DFT results

Calculations on few-layer WS₂ (N = 3, stacking order AbA BcB AbA) (sites labeled bottom to top, uppercase for anions, external vertical electric field D/ε0, upward taken as positive, frozen geometry) with rev-vdW-DF2 (remark: not checked against measurements) yield an out-of-plane electronic polarizability per unit area divided by ε_0 (slope of potential step vs. field) of 15.59 Å.

Calculations on a van der Waals stack of 3 WSe₂ monolayers in an AbA–CaC–AbA arrangement (sites labeled bottom to top, uppercase for anions, external vertical electric field D/ε0, upward taken as positive, frozen geometry) with DFT-LDA (remark: not checked against measurements) yield an out-of-plane electronic polarizability per unit area divided by ε_0 (slope of potential step vs. field) of 16.86 Å.